(112)-oriented LaNiCuSi₂ surface (P4/nmm, No. 129), terminated by Ni over Si / r2SCAN meta-GGA / work function 3.65 eV
Sr3GaRhO6 (R-3c), (01-12) surface, ending in half a plane of SrGa over O / r2SCAN meta-GGA / work function 3.47 eV
parkerite (Ni₃Bi₂S₂), (001) surface plane, terminated by NiS₂ over Bi / r2SCAN meta-GGA / work function 4.46 eV
(001)-oriented CaLa₂Ag₃ surface (P4/mmm, No. 123), terminated by Ag over La / r2SCAN meta-GGA / work function 3.98 eV
(100)-oriented Ta₂As surface (Pnnm, No. 58), terminated by TaAs over Ta / r2SCAN meta-GGA / work function 4.10 eV
(0001)-oriented Tm₆ReO₁₂ surface (R3̄, No. 148), terminated by 3 O over 3 O and 3 Tm / r2SCAN meta-GGA / work function 3.94 eV
(110)-oriented MnPt₈ surface (I4/mmm, No. 139), terminated by 3 Pt over MnPt₂ / r2SCAN meta-GGA / work function 5.55 eV
(110)-oriented L12 LuAl₃ surface, terminated by 2 Al over LuAl / r2SCAN meta-GGA / work function 4.09 eV
Mn2CoAl (F-43m), (111) surface, ending in Mn over Co / r2SCAN meta-GGA / work function 3.61 eV
Ag3Sn (Fm-3m), (111) surface, ending in half a plane of Ag over Ag and Sn / r2SCAN meta-GGA / work function 4.21 eV
(111)-oriented G-phase Ti₆Co₇Al₁₆ surface, terminated by 3 Al over Al / r2SCAN meta-GGA / work function 4.48 eV
Tm2ReB6 (Pbam), (010) surface, ending in B over TmB / r2SCAN meta-GGA / work function 3.57 eV
(100)-oriented Y₃AlN surface (Pm3̄m, No. 221), terminated by Y₂N over YAl / r2SCAN meta-GGA / work function 3.17 eV
(001)-oriented Sc₅Al surface (Cmmm, No. 65), terminated by Sc₂Al over 3 Sc / r2SCAN meta-GGA / work function 3.12 eV
(100)-oriented MgTiCo₄ surface (F4̄3m, No. 216), terminated by Mg over 2 Co / r2SCAN meta-GGA / work function 3.64 eV
(101̄2)-oriented TbAuGe surface (P6₃mc, No. 186), terminated by Ge over Au and 2 Tb / r2SCAN meta-GGA / work function 4.06 eV
(111)-oriented CoN surface (F4̄3m, No. 216), terminated by Co over N / r2SCAN meta-GGA / work function 4.46 eV
(101̄0)-oriented D019 MoIr₃ surface, terminated by 2 Ir over MoIr / r2SCAN meta-GGA / work function 5.19 eV
(001)-oriented La₃Cu₄P₄O₂ surface (I4/mmm, No. 139), terminated by P over La / r2SCAN meta-GGA / work function 4.25 eV
(101̄1)-oriented ScZrNi₄Al₂ surface (P6̄m2, No. 187), terminated by Al over Zr / r2SCAN meta-GGA / work function 3.67 eV
(110)-oriented V-phase Sc₂AlSi₂ surface, terminated by a half layer of Al over Sc / r2SCAN meta-GGA / work function 3.92 eV
VPd3 (Pm-3m), (110) surface, ending in VPd over 2 Pd / r2SCAN meta-GGA / work function 4.09 eV
(001)-oriented Sc₂RhCuGa₄ surface (Amm2, No. 38), terminated by Sc over 2 Ga and Rh / r2SCAN meta-GGA / work function 3.53 eV
(001)-oriented CaLaBi₆ surface (P4/mmm, No. 123), terminated by a half layer of Bi over LaBi / r2SCAN+rVV10 / work function 4.21 eV